Simulation summary

HSE06 hybrid DFT predicts that monoclinic Al2O2BrCl [Pm] has a computed band gap of 4.76 eV. GGA-PBE predicts that tetragonal ThPdPtGe2 [P4/nmm] has a formation energy of -0.89 eV per atom. r²SCAN+rVV10 gives rhombohedral MnPdI [R3m] a magnetic moment of 0.00 μB per atom. r²SCAN+rVV10 gives orthorhombic Sr2OF2 [Pnma] a magnetic moment of 0.00 μB per atom. r²SCAN+rVV10 with independent particles and HSE06's gap predicts that orthorhombic Cs2CdI4 [C222_1] (gap: HSE06, wavelength: 589, thickness: 500) has an electronic permittivity by independent particles of 3.45. r2SCAN meta-GGA predicts that tetragonal Hf5MoSi4 [P4/m] has a magnetic moment of 0.00 μB per atom. r²SCAN linear response, Monte Carlo predicts that tetragonal RbCoAlAs2 [P4_2/mmc] has a Néel temperature by linear response of 268 K. r²SCAN+U+rVV10 predicts that triclinic Y6CoI10 [P-1] has a density of 5.02 g/cm³ and an energy above competing phases of 2 meV/atom. r2SCAN meta-GGA predicts that Rb2KUF6 [P21/c] (remark: the magnetic order is undecided) has a magnetic moment of 0.30 μB per atom. r2SCAN meta-GGA predicts that hexagonal TaV4N5 [P-6m2] has a volume of 9.0 Å³ per atom. r²SCAN+rVV10 gives tetragonal RbBeP [P4/nmm] a magnetic moment of 0.00 μB per atom. r2SCAN meta-GGA gives orthorhombic AgTiVS4 [Imma] a largest atomic moment of 1.67 μB, a magnetisation of 0.00 T and a lead of parallel spins over the best other order of -12 meV per magnetic atom. r²SCAN+U linear response gives FeTaO4 [I41md] (transition: Néel) a Curie-Weiss temperature by linear response of -434 K. Experiment gives FeTaO4 (P42/mnm) a Curie-Weiss temperature of -456 K. r2SCAN meta-GGA gives rhombohedral Yb2O3 [R-3c] a formation energy of -3.40 eV per atom. Measurements on Yb2O3 (cubic, Ia-3) find a formation enthalpy of -1814.5 kJ/mol (298 K). r2SCAN meta-GGA gives ReCo [Pmma] a largest atomic moment of 1.04 μB, a magnetisation of 0.00 T, a size of the spin polarisation at Fermi level of 0.0 % and a lead of parallel spins over the best other order of -36 meV per magnetic atom. r2SCAN meta-GGA predicts that tetragonal HfGeTe [P4/nmm] has a density of 8.83 g/cm³, an energy above competing phases of -24 meV/atom, a cohesive energy of 4.93 eV/atom and a states at Fermi level of 0.20 per eV per atom. When it is measured, the density is 9.88 g/cm³ (tetragonal, X-ray density).